Calculated properties

1. subsurface Cl_i in CuAl2(001) (θ phase, Al termination), 1.4 chlorine atoms per nm², in the most stable of the sites lying 2.15 to 4.3 Å under the surface: rev-vdW-DF2 (remark: this method missed its lab check on pure metals; metastable, as a structure with a displaced host atom lies lower) chlorine incorporation energy for μ_Cl = E(HCl) − ½ E(H2) (gas-phase references, negative if exothermic) 2.11 eV, energy relative to adsorbed Cl 3.69 eV